1. ordered Ba0.8Sr0.2O (space group I4/m): r2SCAN energy separation to the next conduction band at the CBM 0.88 eV, smallest energy separation to the next band among states near the valence band maximum 0.06 eV, smallest principal effective mass of holes 0.39 mₑ, effective hole mass mh* along the direction of largest mass 6.45 mₑ, splitting between the spin-up and spin-down valence band maxima 0.00 eV, VB1–VB2 splitting at the VBM 0.25 eV
2. TiWAs2 (space group P-6m2), gap: HSE06: Meep, on PBEsol two-pitch best-focus delta of the mask 7.5 nm, dense-line contrast of the mask 92.9 %
3. TiWC2 (space group P6_3/mmc), (10-11) slab: r2SCAN surface energy 2.98 J/m2
4. CsCuTeSe3 (space group P213): r2SCAN volume per atom 36.6 Å³/atom
5. chalcopyrite InGaP2 (space group I-42d): DD-r2SCANH with spin-orbit coupling calculated energy gap 2.16 eV [measured: Ga0.5In0.5P (alloy, F-43m): band gap 1.92 eV (298 K, totally disordered alloy, near 1:1 Ga:In)]
6. Pt3TiO8 (space group P-1), temperature: 300, grain: 50: r2SCAN+U largest principal value of the r2SCAN+U BTE lattice thermal conductivity tensor at 300 K 47.23 W m⁻¹ K⁻¹, directionally averaged isotopically pure lattice thermal conductivity κ_lat at 300 K from the Boltzmann transport equation with r²SCAN+U 28.43 W m⁻¹ K⁻¹, r2SCAN+U BTE 4ph share of heat-carrying phonon scattering at T = 300 K 2.9 %, Λ50 (r2SCAN+U phonon BTE, 300 K) 180.2 nm, r2SCAN+U phonon thermal conductivity in the a direction at 300 K from Boltzmann transport theory 23.89 W m⁻¹ K⁻¹, b-axis κL at 300 K from the phonon BTE with r2SCAN+U 16.28 W m⁻¹ K⁻¹
7. ordered In0.5Ga0.5Se (space group P6_3mc): r2SCAN with independent particles and HSE06's gap, where absorption reaches 1 per μm photon energy at α = 1 × 10⁴ cm⁻¹ 1.44 eV
8. ordered Sn0.25Ge0.75O2 (space group Cmmm), temperature: 300: r2SCAN maximum directional lattice thermal conductivity at 300 K from the Boltzmann transport equation with r2SCAN 35.04 W m⁻¹ K⁻¹, isotopically pure average lattice thermal conductivity at 300 K (r2SCAN, BTE) 29.39 W m⁻¹ K⁻¹, τ_4ph⁻¹/τ_tot⁻¹ for heat-carrying modes (r2SCAN-BTE, T = 300 K) 3.3 %, phonon mean free path at 50% cumulative lattice thermal conductivity at 300 K (BTE, r2SCAN) 54.1 nm, r2SCAN phonon thermal conductivity in the a direction at 300 K from Boltzmann transport theory 23.39 W m⁻¹ K⁻¹, lattice thermal conductivity along the b axis at 300 K (BTE, r2SCAN) 25.97 W m⁻¹ K⁻¹